Simulation summary

crystal & symmetry & system & functional & remark & result \\
\hline
H interstitial near the SiO$_2$–Si(001) interface & - & 0.6 Å into the amorphous SiO2 from interface 1, bonded to 2 Si at charge +1, bonded to 1 Si at charge -1 & HSE06 hybrid DFT & one site in one model; a metastable level; its rebonding leaves an atom further out short of a bond; its depth differs with its charge; this method missed its lab check; includes rebonding & vertical (Franck–Condon) transition level from charge state 0 to +1, above E$_V$ of Si 0.00 eV; relaxation energy after the vertical transition from charge 0 to +1 0.93 eV; configuration coordinate displacement ΔQ for the +1/0 transition 8.3 amu^½ Å \\
monoclinic hafnium oxide & - & tin atom occupying a hafnium lattice site next to an interstitial lithium atom (Sn$_\text{Hf}$–Li$_\text{i}$), net spin 0 μB at charge +1 and 1 μB at charge 0 & HISS & one charge is never the lowest (negative U); from an extrapolated curve; such values missed their lab check & structural relaxation energy of the q = 0 state from the atomic positions of the q = +1 state 1.42 eV; Huang–Rhys factor on the q = 0 potential energy surface, starting from the q = +1 structure 31 \\
Al3 As4 In1 & No. 215 & fluorine atom occupying an arsenic lattice site (F$_\text{As}$), an ordered alloy & r2SCAN meta-GGA & - & nearest-neighbour distance d$_{NN}$ of F (neighbour: Al), charge -2 1.71 Å; F displacement from the ideal lattice site, charge state -2 1.23 Å \\
CH$_3$OH* dissociation to CH$_2$OH* + H* on CH$_2$CHCH$_2$/Rh(211) with 2.8 CH$_2$CHCH$_2$ species/nm² & - & 1.07 nm² cell & harmonic transition-state theory on optB88-vdW//rev-vdW-DF2 & the same calculation in rev-vdW-DF2 missed its lab check on clean surfaces' barriers & log10 of the forward rate constant in s⁻¹ at 200 °C 4.9; log10 of the forward rate constant in s⁻¹ at 300 °C 6.2; log10 of the forward rate constant in s⁻¹ at 400 °C 7.2; common logarithm of the rate constant of the back reaction in s⁻¹ per site, at 300 °C and unit coverages 6.6 \\
β-gallium oxide & No. 12 & iron atom occupying a gallium lattice site next to a magnesium atom occupying a gallium lattice site (Fe$_\text{Ga}$–Mg$_\text{Ga}$), charge +1, spin 3/2, on the Ga site with 6 O at a mean 2.00 Å and the Ga site with 6 O at a mean 2.00 Å, about C1 symmetry, nucleus: Mg with 6 O at 1.97 to 2.20 Å, part of the defect, 3.08 Å from the atom with the most spin & HSE06 hybrid DFT & the ground state is unsure & site spin magnetisation (Voronoi-cell integration) 0.004 electrons; l = 0 projected spin population in the atom's PAW sphere 0.001 electrons; site-projected net spin of p character (PAW sphere) 0.001 electrons \\
(111) surface of germanium covered by hydrogen atoms & - & band of the symmetric As-H stretch of AsH2 bonded to Ge (one mode per cell) at the reacting site after the step AsH3(g) + H* → AsH2* + H2(g) (at a surface Ge atom), 1.2 nm² cell & r²SCAN+rVV10 & not checked against measurements; the product may have lower forms & IR intensity per cell from the dynamic dipole normal to the surface 2.2 km/mol \\
dissociation of SiH$_2$I$_2$* into SiH$_2$I* and I* on the Si-terminated NbSi$_2$(10-12) surface precovered with 13.7 Si atoms/nm² & - & 1.53 nm² cell & RPBE//rev-vdW-DF2 & the surface itself rearranges; the layer has a lower arrangement that the search missed & reverse barrier referenced to the products adsorbed separately 1.62 eV \\
saddle-point configuration for an inward H hop at the Pd(111) surface & - & the most weakly bound atom of an adsorbed layer of 15.1 H atoms/nm² (9 per cell), with the others left on the surface, between its most stable site up to 2.15 Å deep and that 2.15 to 4.3 Å deep & rev-vdW-DF2 & - & maximal host-lattice displacement u$_{max}$ produced jointly by all H atoms in the cell 0.12 Å; substrate distortion energy E$_{dist}$ per cell from all hydrogen atoms combined 0.26 eV \\
hydroxylated α-Al$_2$O$_3$(0001) surface (15.3 bridging OH nm⁻²) & - & reaction O-H* + (O)2ZrCl2* → (O)3ZrCl* + HCl (later ligand exchange; following O-H* + ZrCl4 → O-ZrCl3* + HCl and then O-H* + O-ZrCl3* → (O)2ZrCl2* + HCl; the grafted Zr is bonded to two O and one OH of the surface), 1.37 nm² cell & r²SCAN+rVV10 & other bonds change too & zero-point vibrational energy (ZPVE) correction to the reaction energy for forming the separated products -0.17 eV \\
β-Si$_3$N$_4$(0001) with F and NH coverages of 6.0 and 6.0 nm⁻², respectively & - & ligand transfer F* + GeCl4 → Cl* + GeFCl3, which hands Cl to a top Si atom (originally bonded to 3 N and 1 F), 1.50 nm² cell & ωB97M-V//r²SCAN+rVV10 & not checked against measurements & adsorption energy E$_{ads}$ prior to reaction, with negative values for exothermic adsorption -0.44 eV; reaction energy at infinite separation of both reactants and products 0.70 eV; energy of the adsorbed product state with respect to the separated reactants 0.18 eV; E$_{des}$ of the gaseous product 0.52 eV \\
reaction TaH3Cp2(g) + 2 SiH3N(CH3)2(g) → TaSi2(s) + 2 CpH(g) + 2 CH3NCH2(g) + 9/2 H2(g) & - & - & rev-vdW-DF2 & this method missed its lab check, putting depositions too far uphill & reaction energy without zero-point or thermal corrections 2.30 eV; Δ$_r$G at 200 °C, p$_i$ = 1 bar for every gas -1.54 eV; Δ$_r$G at 300 °C, p$_i$ = 1 bar for every gas -2.25 eV; Δ$_r$G at 400 °C, p$_i$ = 1 bar for every gas -2.96 eV \\
near-interface oxygen vacancy in a-La$_2$O$_3$/a-SiO$_2$ & - & 6.0 Å into the amorphous SiO2 from interface 1 & r2SCAN meta-GGA & one site in one model; a metastable level in HSE06; the same calculation in HSE06 missed its lab check & trap energy E$_T$ − E$_V$ for the -1/-2 transition, with respect to the a-La$_2$O$_3$ valence band 3.63 eV \\
indium gallium zinc oxide (ZnInGaO$_4$) & No. 160 & manganese atom occupying a zinc lattice site (Mn$_\text{Zn}$), ordered model, charge +1, 4 unpaired electrons, no free-carrier scattering, 1e20 defects/cm³ & r²SCAN + T-matrix and Boltzmann transport & this method missed its lab check on dopants that give free carriers; the defect's scattering is probably a little low; leaves out scattering by the defect's spin or reorientation; the real, disordered material conducts heat much less well & lattice thermal conductivity perpendicular to the c axis at room temperature 24.5 W m-1 K-1; κ$_{ph}$(300 K) along c 16.4 W m-1 K-1 \\
zinc-blende CdTe & F-43m & Br on Te's site, charge +1, atom: Te with 4 Cd at 2.80 to 2.86 Å, 4.6 Å from the defect & r2SCAN meta-GGA & - & net Bader charge on Te in the ground state -0.59 e; change in Te Bader charge relative to the perfect crystal 0.01 e \\
gas-phase oxidative addition Ru(PhEt) + HF → RuH(PhEt)F & - & PhEt: ethylbenzene & ωB97M-V on a saddle from the learned potential OrbMol-v2 & not checked against measurements; DFT didn't confirm this saddle & singlet TS electronic energy with respect to the isolated reactants 39.6 kJ mol⁻¹ \\
gaseous IrCl3 & - & - & ωB97M(2)//PBE0-D3(BJ) & - & energy of the singlet relative to the triplet 11.2 kJ/mol \\
amorphous Ga-Zn oxide (Ga:Zn = 2:1) & - & Ga atom (bonded to 5 O; 2.46 Å from the defect) at interstitial H (charge +1; as a hydroxyl; nearest metals Ga at 2.3 Å, Ga at 2.5 Å, Ga at 2.5 Å, Ga at 2.7 Å and Zn at 2.8 Å) & r2SCAN meta-GGA & not checked against measurements; a learned potential made the glass; includes a lasting rearrangement of the glass; without the cell's charged background, about 0.2 eV higher per unit of positive charge; with the core hole its sign may differ & initial-state Ga 1s binding energy relative to the average for gallium in the defect-free film 0.17 eV; initial-state contribution to the Ga 1s binding energy shift, referenced to the same atom with no defect present 0.32 eV \\
reaction Ir(Me-amd)(CO)2* → Ir(CO)2* + Me-amd* on Ir(111) precovered with 6.2 CH3 per nm² & - & 1.61 nm² cell, Me-amd: N,N'-dimethylacetamidinate & harmonic transition-state theory on rev-vdW-DF2 & this method missed its lab check on clean surfaces' barriers; a lower path may have been missed; the saddle is mainly another motion than the bond's breaking; may be too fast, as any rise to the separated fragments isn't counted & log10 of the forward rate constant in s⁻¹ at 200 °C -1.2; log10 of the forward rate constant in s⁻¹ at 300 °C 1.0; log10 of the forward rate constant in s⁻¹ at 400 °C 2.6; common logarithm of the reaction probability per surface collision from the gas phase at 300 °C, layer blocking not included -4.9 \\
hydroxylated hexagonal La$_2$O$_3$(0001) surface with 10.0 OH/nm² & - & band of the bend of OH bonded to three La (the highest in wavenumber of 3 such; one mode per cell) at the reacting site after the step O-HfCl3* + H2O → O-HfCl2(OH)* + HCl (earlier: HfCl4 binds at O-H and loses Cl as HCl), 1.2 nm² cell & GGA-PBEsol & not checked against measurements; one of several forms of this termination; the product may have lower forms; rough, from few k-points & absolute IR intensity A per cell (E ∥ surface, both directions summed) 190 km/mol \\
tungsten (W) & No. 229 & step along [-111] on the (211) surface, unreconstructed, one layer high, from the vicinal (734) surface with terraces 15.6 Å wide & RPBE on rescaled PBEsol geometries & the same calculation in r2SCAN+rVV10 missed its lab check; not converged with the slab's thickness or the k-mesh & formation energy per step-edge period 175 meV; E$_{step}$ per unit length 63.1 meV/Å \\
interstitial O near the interface of SiO$_2$ on the polar faces of 4H-SiC & - & 0.7 Å into the amorphous SiO2 from interface 1, the Si face, (0001), of 4H-SiC against SiO2, bonded to 1 C + 1 Si at charge +2, bonded to 1 Si at charge -2 & r2SCAN meta-GGA & one site in one model; the same calculation in HSE06 missed its lab check & thermodynamic charge-state transition energy (+2/0) measured from the valence band top of 4H-SiC 0.16 eV \\
CH2OH adsorbed on Mo(110) precovered with 8.9 Cl per nm² & - & 1.12 nm² cell & optB88-vdW//rev-vdW-DF2 & the same calculation in rev-vdW-DF2 missed its lab check on clean surfaces; the layer rearranges into a higher form than its reference, and a lower one may exist & formation energy (gas-phase references: CH$_4$, H$_2$O, H$_2$) 2.16 eV; adsorption energy penalty vs. the clean surface (positive = weaker binding) 1.68 eV \\
CH$_2$NH* → CH$_2$* + NH* on the Al/Cu-terminated η2-CuAl(001) surface, indexed with b < c < a & - & - & RPBE//rev-vdW-DF2 & - & reaction barrier measured from the adsorbed reactant 1.66 eV; energy of the activated complex relative to the reactant in the gas phase 0.16 eV \\
α-quartz SiO2(0001) with 9.7 geminal silanols per nm² & - & etch step (*O)2SiF2 + HF(g) + NH3(g) → (*O)SiF3 + *OH + NH3(g) (HF breaking the Si-O back bond, with NH3 as the proton's relay), 1.44 nm² cell & HSE06-D3(BJ)//r²SCAN+rVV10 & r2SCAN+rVV10 missed its lab check on barriers; a barrierless path may exist; a better way to the gas may need less; a higher saddle may lie on the way; the saddle covers only a later part of the step & effective activation energy E$_a$,eff (largest uphill climb from any state to a later one, desorption included) 1.58 eV \\